DFT results

r2SCAN+rVV10 predicts that K2OsBr6 (I4/mmm) has a total magnetic moment per atom of 0.00 μB/atom.
DFT (r2SCAN) predicts that TiO2 (Fd-3m) has a crystallographic density Dx of 3.63 g/cm³ and a cohesion energy of 6.58 eV/atom. Experiment gives TiO2 (phase not stated) a cohesive energy of 6.62 eV per atom. Experiment gives TiO2 (rutile, P42/mnm) a density of 4.25 g/cm³.
DFT (r2SCAN) predicts that RhBaNaH6 (F-43m) has a ΔHf of -0.56 eV/atom.
hybrid DFT (HSE06) gives TlCsTe2 (I-4m2) a calculated Eg of 0.73 eV.
DFT (r2SCAN) gives ordered VI0.5Br1.5 (Pc) an energy by which FM order is favored over the best competing order of 3 meV per magnetic atom.
DFT-PBE predicts that orthorhombic barium titanium oxide has a ΔHf of -3.10 eV/atom. When BaTiO3 (P4mm) is measured, the formation enthalpy is -1659.8 kJ/mol (298 K).
r2SCAN+rVV10 predicts that InTeO3Br (P21/c) has a ΔHf of -1.36 eV/atom.
DFT (LDA) gives FeZr2Sc (Cmcm) a cell volume per atom of 18.6 Å^3/atom.
r2SCAN+rVV10 predicts that PbLi2I4 (I4/mmm) has a crystallographic density Dx of 5.06 g/cm³, a signed distance to the hull of all other phases (positive above) of 50 meV/atom and a cohesion energy of 2.78 eV/atom.
hybrid DFT (HSE06) gives Li6MgHfO6 (R3) a calculated Eg of 6.85 eV.
r2SCAN+rVV10 predicts that MgLi4Te3 (P-43m) has a crystallographic density Dx of 3.18 g/cm³, a signed distance to the hull of all other phases (positive above) of 331 meV/atom and a cohesion energy of 2.79 eV/atom.
DFT (r2SCAN) predicts that EuB2 (P6/mmm) has a ΔHf of -0.20 eV/atom.
r2SCAN+U predicts that CeLiFr2F6 (Fm-3m) has a ΔHf of -3.51 eV/atom.
hybrid DFT (HSE06) predicts that LaTaO4 (lanthanum tantalate) (P21/m) has a total magnetic moment per atom of 0.00 μB/atom.
hybrid DFT (HSE06) gives Cd3NaSeI5 (Cm) a cell volume per atom of 41.9 Å^3/atom.
r2SCAN+rVV10 gives GdTlSe2 (R-3m) a largest site-resolved magnetic moment of 6.99 μ_B, a saturation magnetisation μ_0M_s of 0.00 T and an energy by which FM order is favored over the best competing order of -3 meV per magnetic atom.